First-principles data

Q: What does r2SCAN+rVV10 give for amorphous germanium-antimony-selenium-sulfur (24 at.% Ge, 19 at.% Sb, 44 at.% Se and 13 at.% S) (remark: a learned potential made the glass)?
A: The cv (harmonic, 100 K) is 0.215 J/g·K, the cv (harmonic, 150 K) is 0.257 J/g·K, the cv (harmonic, 200 K) is 0.278 J/g·K, the cv (harmonic, 250 K) is 0.290 J/g·K, the cv (harmonic, 300 K) is 0.297 J/g·K and the cv (harmonic, 400 K) is 0.304 J/g·K.

Task: estimate the r2SCAN+rVV10 result for amorphous Al21.7O65.2P13 (remark: a learned potential made the glass).
Answer: cv (harmonic, 100 K) 0.255 J/g·K, cv (harmonic, 150 K) 0.411 J/g·K, cv (harmonic, 200 K) 0.545 J/g·K, cv (harmonic, 250 K) 0.657 J/g·K, cv (harmonic, 300 K) 0.749 J/g·K and cv (harmonic, 400 K) 0.885 J/g·K

Task: estimate the DFT (r2SCAN) result for amorphous Fe56Co20B16P8 (remark: a learned potential made the glass).
Answer: cv (harmonic, 500 K) 0.499 J/g·K and cv (harmonic, 600 K) 0.507 J/g·K

Task: estimate the r2SCAN+rVV10 result for amorphous arsenic-selenium-sulfur (19 at.% As, 37 at.% Se and 44 at.% S) (remark: a learned potential made the glass).
Answer: cv (harmonic, 100 K) 0.267 J/g·K, cv (harmonic, 150 K) 0.328 J/g·K, cv (harmonic, 200 K) 0.363 J/g·K, cv (harmonic, 250 K) 0.384 J/g·K, cv (harmonic, 300 K) 0.398 J/g·K and cv (harmonic, 400 K) 0.412 J/g·K